Calculated properties

- monoclinic SnMn2Sr2O8 [C2/m, #12], (110) surface plane, 10.4 Å thick layer: r2SCAN+rVV10 magnetic moment per atom 0.46 Bohr magnetons per atom
- Hf2ZrTaS8 [Cm], As substituting for S (site 6 of 8), 1 in 16: r2SCAN+D3(BJ) electronic DOS in a window of about ±0.4 eV centered on the Fermi energy 0.219 states/eV per atom
- monoclinic Pt2ZrS6 [C2/m, #12]: SevenNet-l3i5+D3(BJ) (machine-learned potential) (remark: without LO-TO splitting) highest Γ-point phonon frequency 337 cm^-1
- orthorhombic Fr2Te3 [Cmc2_1, #36], (110) surface plane, 13.9 Å thick layer: DFT-HSE06 EA 2.79 eV
- monoclinic In3NAsSb [Cm, #8], neutral vacant indium site (Va(In)) (site 2 of 3), 36-site supercell, all Δμ = 0 relative to the elemental phases: DFT-PBEsol ΔEf 1.54 eV
- Y2Pd2In [P4/mbm], (100) surface, 15.3 Å film: r2SCAN+SOC surface formation energy 1.41 J m-2
- AgBS2, slab cut parallel to the (100) plane, ~13 Å thick, indexed on the ordered crystal's axes, outermost S replaced by Te: DFT-HSE06 calculated VBM–CBM gap 1.78 eV
- K2H6PbO6 [R-3], Sn substituting for Pb, 1 in 4: DFT-HSE06 calculated widest gap in the density of states around EF 4.094 eV, calculated electronic gap between occupied and empty levels 4.094 eV
- rhombohedral Si4GeSn3 [R3, #146], neutral tin-on-germanium antisite defect (Sn(Ge)), simulation box of 32 atoms: DFT-r2SCAN average outward displacement of the defect's nearest neighbors 0.142 angstrom, greatest distance moved by any host atom 0.157 angstrom
- Sc4Rh2AuCu [R-3m]: rev-vdW-DF2 (remark: doubtful: it includes the strain energy of another functional's geometry) ΔHf -0.78 eV per atom
- cubic Ga4Cu16ScGd3 [P-43m, #215]: PET-OMat-S (machine-learned potential) modulus of rigidity (Hill average) 39.27 GPa, E_VRH 104.5 GPa, ω_max(Γ) of the simulation cell 292.2 cm^-1, Poisson's ratio (Hill) 0.330, longitudinal wave speed cL in a polycrystal 4.286 km s⁻¹, polycrystalline shear wave velocity 2.158 km s⁻¹
- monoclinic Pd8PtFeMn2 [Cm, #8]: PET-OMat-S (machine-learned potential) ΔHf -0.22 eV per atom
- orthorhombic MnV2Ti [Immm, #71], neutral vanadium-on-manganese antisite defect, simulation box of 36 atoms: DFT-r2SCAN electronic DOS in a window of about ±0.4 eV centered on the Fermi energy 1.029 states/eV per atom
- zircon (ZrSiO4), tungsten-for-silicon substitution (W(Si)), 1/6 substitution: mBEEF total spin magnetic moment of the cell 2 μB, highest spin magnetic moment among all atomic sites 1.332 μB
- tetragonal RhTa [P4/nmm, #129]: BEEF-vdW electronic DOS in a window of about ±0.4 eV centered on the Fermi energy 0.852 states/eV per atom
- monoclinic SnAg4Mg2GeSe8 [C2, #5]: DFT-r2SCAN ΔHf -0.57 eV per atom
- MnCo3 [I4/mmm], (100) surface, 6.9 Å film: DFT-PBEsol electronic DOS in a window of about ±0.2 eV centered on the Fermi energy 1.702 states/eV per atom, spin polarization near EF -21.81 %, highest spin magnetic moment among all atomic sites 3.484 μB
- hexagonal Au2ScMgSi2 [P-6m2, #187], (11-20) surface plane, 4.2 Å thick layer: DFT-r2SCAN surface formation energy 1.34 J m-2
- orthorhombic WTaSi [Pnma, #62], neutral tantalum-on-silicon antisite defect (Ta(Si)), 24-site supercell, all Δμ = 0 relative to the elemental phases: DFT-HSE06 (remark: doubtful: it includes the strain energy of another functional's geometry) ΔEf 3.57 eV
- tetragonal NiYLa2 [P4mm, #99], platinum-for-nickel substitution (Pt(Ni)), 1/8 substitution: BEEF-vdW electronic DOS in a window of about ±0.4 eV centered on the Fermi energy 1.347 states/eV per atom
- monoclinic GaIn2P2Sb [Cm, #8], (010) surface plane, 6.3 Å thick layer: HSE12s calculated VBM–CBM gap 0.89 eV
- tetragonal Cu3Pd [I4/mmm, #139]: DFT-r2SCAN a-axis lattice constant 3.710 angstrom, c lattice constant 7.202 angstrom, density ρ 9.954 g cm⁻³, mean nearest-neighbour distance 2.585 angstrom, shortest interatomic contact 2.585 angstrom
- orthorhombic V3NbTa2Ge4 [Amm2, #38]: DFT-r2SCAN V–neighbour distance averaged over the 6 closest atoms 2.588 angstrom
- monoclinic AlPd3Pt4 [C2/m, #12]: optB88-vdW electronic DOS in a window of about ±0.4 eV centered on the Fermi energy 0.941 states/eV per atom
- InAlTe2 [R3m], (11-20) surface, 4.1 Å film: DFT-PBEsol ionization potential (IP) 5.25 eV
- monoclinic Zr5HfC4 [C2/m, #12], (100) surface plane, 20.8 Å thick layer: vdW-DF3-opt2 electron work function 3.45 eV
- hexagonal Rh6B2Sn3Bi2 [P-62m, #189], neutral vacant bismuth site (Va(Bi)), simulation box of 26 atoms: r2SCAN+SOC electronic DOS in a window of about ±0.4 eV centered on the Fermi energy 0.379 states/eV per atom
- trigonal CoSrO6At [P312, #149], (11-20) surface plane, 5.2 Å thick layer: HISS+SOC calculated VBM–CBM gap 3.15 eV
- monoclinic W3Nb4 [C2/m, #12]: DFT-PBEsol a-axis lattice constant 7.857 angstrom, unit-cell edge length b 4.542 angstrom, c lattice constant 7.009 angstrom, density ρ 13.21 g cm⁻³, mean nearest-neighbour distance 2.748 angstrom, Nb–neighbour distance averaged over the 8 closest atoms 2.791 angstrom
- orthorhombic AuCsS [Cmcm, #63], (100) surface plane, 10.4 Å thick layer: DFT (LDA) surface formation energy 0.22 J m-2
- cubic Rh3Cr [Pm-3m, #221], (111) surface plane, 8.6 Å thick layer: DFT-PBEsol magnetic moment per atom 0.41 Bohr magnetons per atom
- tetragonal Ni2PtCo [I4/mmm, #139]: DFT-PBEsol magnetic moment per atom 0.87 Bohr magnetons per atom